Simulation summary

Q: What does DFT-HSE06 give for W on La's site in rhombohedral LaAlO3 [R-3c]?
A: The distance from the W atom to its nearest neighbour, O (charge -1) is 2.12 Å, the displacement of the W atom from the lattice site (charge -1) is 0.96 Å, the distance from the W atom to its nearest neighbour, O (charge -2) is 2.20 Å and the displacement of the W atom from the lattice site (charge -2) is 0.84 Å.